First-principles data

Compound & Symmetry & System & Theory & Remark & Result \\
\hline
monoclinic hafnium oxide & P2₁/c & Ca(Hf)-C(O) complex, C1-symmetric defect at the 3-fold O site, q = -1 & RPBE at r2SCAN's lattice & - & carbon–oxygen bond distance in the defect center 1.476 angstrom \\
gaseous WF5Cl & - & name: chloropentafluorotungsten & ωB97X-D3(BJ) & - & Hirshfeld atomic charge of W 0.91 e; Hirshfeld net atomic charge on each fluorine -0.16 e; Hirshfeld atomic charge of Cl -0.09 e \\
Pd5SnP & P4/mmm & r2SCAN structure & HSE & - & specific Sharvin conductance, (001) plane 0.538 ×10¹⁵ S/m²; specific Sharvin conductance, (100) plane 0.468 ×10¹⁵ S/m²; specific Sharvin conductance, (110) plane 0.530 ×10¹⁵ S/m²; specific Sharvin conductance, (101) plane 0.504 ×10¹⁵ S/m²; specific Sharvin conductance, (111) plane 0.518 ×10¹⁵ S/m² \\
parallel bilayer of CdBr2 on InSe midway between AbbA BcA and AbbA CaB stacking & - & sites labeled bottom to top, uppercase for anions and lowercase for cations, strained to the same lattice parameter & HSE06-D3(BJ) on r2SCAN+rVV10 geometries & not checked against measurements; sensitive to the layer spacing, which this method didn't relax & energy measured from the AbbA BcA stacking sequence 20.18 meV per unit cell \\
amorphous SiO₂ with 4.1 OH groups/nm² & - & surface O atom (bonded to Si, and to Hf of the adsorbate; 0.6 Å below the adsorbate-free surface's top heavy atom) beside the adsorbed product of the step O-H* + O-Hf(OMe)3* → (O)2Hf(OMe)2* + MeOH (earlier: Hf(OMe)4 monomer binds at O-H and loses OMe as MeOH), adsorbed at a surface density of 0.69 × 10¹⁴ per cm² & r2SCAN+rVV10 & one small patch, and a learned potential made the glass; the surface is metastable, as it has a lower form; the product may have lower forms & O–Si bond length 1.58 angstrom; O–Hf bond length to the adsorbate 1.95 angstrom \\
pristine W(110) & - & reaction H2 → H* + H*, lateral cell area: 1.13 nm² & rev-vdW-DF2//r2SCAN+rVV10 & not checked against measurements & adsorbed-product state energy with respect to the isolated reactants -1.44 eV \\
wurtzite ZnO doped with Si (4.17% of cation sites), charge-compensated by cation vacancies (4.17% of cation sites) & - & stress-free, Zn₄₄Si₂O₄₈ SQS supercell, one configuration, monodomain & r2SCAN+rVV10 & not checked against measurements & e33 piezoelectric coefficient 1.26 C/m2; e31 piezoelectric coefficient -0.65 C/m2; e15 piezoelectric coefficient -0.50 C/m2; substrate-clamped piezoelectric coefficient (e31,f) -1.27 C/m2 \\
diamond cubic Si & Fd-3m & S on Si's site next to interstitial Ni, net spin 0 μB at charge +2 and 1 μB at charge +1 & r²SCAN & such energies were too low in their lab check & photon energy of vertical emission on electron capture at charge +2, if radiative 0.55 eV; vertical photoionization energy for electron emission from charge state +1 0.67 eV; vertical emission energy for radiative hole capture at charge state +1 0.11 eV; E_abs for hole photoemission to the valence band from q = +2 (vertical) 0.23 eV \\